Simulation summary

Task: estimate the r²SCAN with semicore states result for an In atom (bonded to 6 O at 2.08 to 2.49 Å) in a-InGaZnO4 obtained at a quenching rate of 270 K ps⁻¹ (pristine structure from quench run 4) (remark: such values missed their lab check, which had only other elements; a learned potential made the glass).
Answer: quadrupole coupling C_Q of ¹¹⁵In -209 MHz

Task: estimate the DFT-r2SCAN result for an N vacancy near the interface of pseudomorphic Al0.25Ga0.75N on GaN(0001) (GaN (0001) Ga-face against Al0.25Ga0.75N, interface 1, 4.2 Å into GaN, site bonded to 4 Ga) (remark: one site in one model; the same calculation in HSE06 missed its lab check).
Answer: effective correlation energy U (charge +2) -0.04 eV, effective correlation energy U (charge +1) 2.54 eV and effective correlation energy U (charge 0) 0.15 eV

Q: What does r²SCAN with HSE06 band edges give for Cr at the Ti position in anatase titanium(IV) oxide [I4_1/amd, no. 141] (remark: such peaks were too low in GaN; this method missed its lab check on levels)?
A: The emission peak if radiative (electron capture at charge +1) is 1.32 eV.

Q: What does DFT-PBEsol give for hexagonal vanadium diboride (remark: not checked against measurements)?
A: The ballistic conductance per area (across the (0001) plane) is 1.17 ×10¹⁵ S/m², the ballistic conductance per area (across the (10-10) plane) is 1.02 ×10¹⁵ S/m², the ballistic conductance per area (across the (11-20) plane) is 1.02 ×10¹⁵ S/m², the ballistic conductance per area (across the (10-11) plane) is 1.06 ×10¹⁵ S/m² and the ballistic conductance per area (mean over all planes) is 1.06 ×10¹⁵ S/m².